| Formula | System | Method | Remark | Result |
|---|---|---|---|---|
| O_Se in free-standing monolayer 2H-WSe2 under 2% biaxial compressive strain | - | HSE06 | not checked against measurements | formation energy when neutral (from O2 gas and solid Se) -1.71 eV |
| a-SiO2 surface at a coverage of 4.1 OH/nm² | band of the Si-H stretch of SiH3 bonded to O (the higher in wavenumber of 2 such; 2 modes per cell) at the reacting site after the step O-H* + SiH3(NiPr2) → O-SiH3* + HNiPr2, 1.5 nm² cell | r2SCAN+rVV10 | such values missed their lab check in r2SCAN+rVV10; one small patch, and a learned potential made the glass; the product may have lower forms | harmonic wavenumber (intensity-weighted mean) 2255 cm-1; anharmonic wavenumber (Morse estimate) 2180 cm-1; harmonic wavenumber with D in place of H 1622 cm-1 |
| HCl-mediated Si–Ge bond scission in the SiGe model cluster Si(GeH3)(OH)2-GeH3 in water | 3 further explicit waters, etchant at 1 mol/L, its parts already together, direct path with no adduct | ωB97M-V/SMD//B3LYP-D4 | this method missed its lab check; the change with temperature is unreliable; ωB97M-V's barriers for Ge and SiGe are far above those from measured etch rates | Gibbs energy barrier at 80 °C (largest rise from the reactants or any minimum reached first) 104.8 kJ/mol; log10 of the Eyring rate per bond in s⁻¹ (80 °C, 1 mol/L of preassociated etchant) -2.6 |
| amorphous phase of In-Ga-Zn-O with 1:1:2 cation stoichiometry | O atom (bonded to 2 In, 1 Ga and 1 Zn; 2.82 Å from the defect) at an O vacancy holding one H (charge +1; as H on metal; the missing O was bonded to 1 In, 1 Ga and 1 Zn; nearest metals Ga at 1.6 Å, In at 2.1 Å, Zn at 2.4 Å, Zn at 3.2 Å and Zn at 3.3 Å) | r²SCAN | not checked against measurements; a learned potential made the glass; without the cell's charged background, about 0.2 eV higher per unit of positive charge; with the core hole its sign may differ | initial-state O 1s binding-energy shift (relative to its element's mean in the defect-free film) 0.43 eV; initial-state O 1s binding-energy shift (relative to the same atom without the defect) 0.17 eV |
| boron at the coincidence-lattice interface of molybdenum (110) with the oxygen-terminated (0001) face of α-quartz SiO2 | substituting on the most compressed Mo site, one solute atom per 1.19 nm², matched at 17:6 surface cells, rotated by 4.7°, SiO2 strained by -0.9% and -4.3% | r²SCAN | not checked against measurements; an idealized interface, with no sites tried inside the SiO2; the partner has distorted | segregation energy from an interstitial site in bulk Mo (negative if bound) -1.81 eV |
| β-Si3N4(0001) surface with 6.0 NH2 groups and 6.0 NH groups per nm² | etch step (*N)2(*NH)Si(OCH3) + HF(g) → (*N)2SiF(OCH3)···*NH2 (HF adding across the Si-N back bond (to *NH)), 1.50 nm² cell | transition-state theory on rev-vdW-DF2//r2SCAN+rVV10 | r2SCAN+rVV10 missed its lab check on barriers | log10 of the rate of crossing the barrier in s⁻¹ (from the gas at 1 Torr, per free site, 250 °C) -4.3; log10 of the rate of crossing the barrier in s⁻¹ (from the gas at 1 Torr, per free site, 600 °C) -1.7; log10 of the rate constant of crossing the barrier in s⁻¹ (from the adsorbed state, 25 °C) -10.9; log10 of the rate constant of crossing the barrier in s⁻¹ (from the adsorbed state, 250 °C) -0.9; log10 of the rate constant of crossing the barrier in s⁻¹ (from the adsorbed state, 600 °C) 4.4 |
| layered hexagonal GaN (layers constrained to be planar) doped with 12.5% Mg on the cation sublattice and charge-compensated by 4.17% vacancies on the N sublattice | stress-free, one quasi-random Ga42Mg6N46 cell | LDA | not checked against measurements | lattice constant a 3.328 Å; lattice constant c 4.561 Å |
| w-AlN | N–N defect pair (N_{i}–N_{i}), charge 0, atom: N with 4 Al at 1.79 to 1.97 Å, 2.4 Å from the defect | HSE06 ΔSCF on r2SCAN geometries | such values missed their lab check | core-level N 1s binding-energy shift (relative to the perfect crystal) -0.53 eV |